Simulation summary

Calculations on Ta2W4Ti (space group R-3m) with r2SCAN+SOC yield a D(E) averaged from about 0.2 eV below to about 0.2 eV above E_F of 0.930 states/eV per atom.

Calculations on SrZn3Ag2 (space group P6/mmm) (on the lattice of SrAu3Ag2) with MS2 yield a D(E) averaged from about 0.2 eV below to about 0.2 eV above E_F of 0.470 states/eV per atom.

Calculations on InB4P3As2 (space group R3m) (at p = 6 GPa) with GGA-PBEsol yield a D(E) averaged from about 0.2 eV below to about 0.2 eV above E_F of 0.166 states/eV per atom.

With GGA-PBEsol, we obtain for MoSiC2 (space group R3m) a D(E) averaged from about 0.2 eV below to about 0.2 eV above E_F of 0.400 states/eV per atom, an average Fermi velocity of 3.154 10⁵ m/s, a Hill-averaged shear modulus G_H of 99.16 GPa, a Young's modulus (Voigt–Reuss–Hill average) of 259.1 GPa, an elastic stiffness coefficient c11 of 389.5 GPa and an elastic stiffness coefficient c12 of 155.4 GPa.

Calculations on Au3Pd (space group Pmm2) with HSE yield a D(E) averaged from about 0.2 eV below to about 0.2 eV above E_F of 0.291 states/eV per atom and an average Fermi velocity of 9.161 10⁵ m/s.

Calculations on Ca3GaN (space group Pm-3m) with r²SCAN yield a D(E) averaged from about 0.2 eV below to about 0.2 eV above E_F of 0.644 states/eV per atom, an isotropically averaged Drude plasma energy of 3.650 eV and a direction-averaged ρλ of 16.78 10⁻¹⁶ Ω m².

Calculations on BaP2 (space group I41/amd) with GGA-PBEsol (remark: doubtful) yield a D(E) averaged from about 0.2 eV below to about 0.2 eV above E_F of 0.323 states/eV per atom.

With GGA-PBEsol, we obtain for Ba2TaSnO6 (space group P4/mmm) (+1.5% uniaxial strain along [110], other dimensions held) a D(E) averaged from about 0.2 eV below to about 0.2 eV above E_F of 0.096 states/eV per atom, a strain energy of 2.594 meV per atom and a uniaxial stress (+ tensile, − compressive) of 3.820 GPa.

Calculations on ScGa (space group Cmcm) with r²SCAN (remark: doubtful: two programs disagree under PBEsol) yield a D(E) averaged from about 0.2 eV below to about 0.2 eV above E_F of 0.770 states/eV per atom, an isotropically averaged Drude plasma energy of 3.621 eV and a direction-averaged ρλ of 13.82 10⁻¹⁶ Ω m².

With DFT-LDA, we obtain for Sn3TeS2Se3 (space group P3m1) (in the Pt3TeS2Se3 lattice) a D(E) averaged from about 0.2 eV below to about 0.2 eV above E_F of 0.221 states/eV per atom.

With GGA-PBEsol, we obtain for ScNbMoGa (space group P4mm) (+1% biaxial strain in (110), no Poisson relaxation) a D(E) averaged from about 0.2 eV below to about 0.2 eV above E_F of 0.687 states/eV per atom, an average Fermi velocity of 3.125 10⁵ m/s, a strain energy of 3.028 meV per atom and a mean in-plane normal stress in the tension-positive convention of 2.784 GPa.

Calculations on ordered Hf0.5Ti0.5Ge2 (space group Amm2) (under biaxial strain of +2.4% in the (001) plane) with AM05 yield a D(E) averaged from about 0.2 eV below to about 0.2 eV above E_F of 0.364 states/eV per atom, a strain energy of 14.50 meV per atom and a mean in-plane normal stress in the tension-positive convention of 5.317 GPa.

Calculations on Zr3IrNi2Zn3 (space group P-62m) with HSE yield a D(E) averaged from about 0.2 eV below to about 0.2 eV above E_F of 0.532 states/eV per atom.

With r2SCAN+rVV10+SOC, we obtain for Cr2Ir (space group Cmcm) (+1.12% shear, axes [100] and [010]) a D(E) averaged from about 0.2 eV below to about 0.2 eV above E_F of 1.033 states/eV per atom, a strain energy of 0.731 meV per atom and a τ of 1.683 GPa.

Calculations on LiAgAl2 (space group P4/mmm) (in the PdAgAl2 lattice) with v2-sregTM yield a D(E) averaged from about 0.2 eV below to about 0.2 eV above E_F of 0.281 states/eV per atom and an average Fermi velocity of 9.058 10⁵ m/s.

Calculations on Ca2PtIn (space group P4/mmm) with HSE (remark: doubtful: it relaxed to a cell whose proportions differ from the given one's by over 8%) yield a D(E) averaged from about 0.2 eV below to about 0.2 eV above E_F of 0.382 states/eV per atom, an average Fermi velocity of 7.079 10⁵ m/s, a Hill-averaged shear modulus G_H of 21.21 GPa, a Young's modulus (Voigt–Reuss–Hill average) of 54.52 GPa, an elastic stiffness coefficient c11 of 61.80 GPa and an elastic stiffness coefficient c12 of 31.93 GPa.

With r2SCAN+SOC, we obtain for HfTiVN3 (space group P3m1) (under biaxial strain of -0.8% in the (0001) plane) a D(E) averaged from about 0.2 eV below to about 0.2 eV above E_F of 0.485 states/eV per atom, a strain energy of 1.731 meV per atom and a mean in-plane normal stress in the tension-positive convention of -3.708 GPa.

Calculations on ZrTiZn (space group I4mm) (in the ZrTiAg lattice) with MS-B86bl yield a D(E) averaged from about 0.2 eV below to about 0.2 eV above E_F of 1.137 states/eV per atom and an average Fermi velocity of 2.551 10⁵ m/s.

Calculations on AgLaZnIn2 (space group I4mm) with vdW-DF3-opt1 yield a D(E) averaged from about 0.2 eV below to about 0.2 eV above E_F of 0.512 states/eV per atom.

With BEEF-vdW, we obtain for LaScPt2Zn (space group I-4m2) (in the SrScPt2Zn lattice) a D(E) averaged from about 0.2 eV below to about 0.2 eV above E_F of 0.809 states/eV per atom.

Calculations on TiIrGe (space group P63/mmc) with SCAN+rVV10 (remark: doubtful) yield a D(E) averaged from about 0.2 eV below to about 0.2 eV above E_F of 0.547 states/eV per atom.

With optPBE-vdW, we obtain for distrontium copper trioxide (space group Immm) a D(E) averaged from about 0.2 eV below to about 0.2 eV above E_F of 0.128 states/eV per atom.

With GGA-PBEsol, we obtain for SrAg4Sb2 (space group R-3m) (+3% uniaxial strain along [11-20], other dimensions held) a D(E) averaged from about 0.2 eV below to about 0.2 eV above E_F of 0.162 states/eV per atom, a strain energy of 7.335 meV per atom and a uniaxial stress (+ tensile, − compressive) of 3.338 GPa.

Calculations on AuCu4Ag (space group F-43m) with HSE yield a D(E) averaged from about 0.2 eV below to about 0.2 eV above E_F of 0.251 states/eV per atom, a Hill-averaged shear modulus G_H of 40.42 GPa, a Young's modulus (Voigt–Reuss–Hill average) of 108.9 GPa, an elastic stiffness coefficient c11 of 156.4 GPa, an elastic stiffness coefficient c12 of 99.34 GPa and an elastic stiffness coefficient c44 of 51.01 GPa.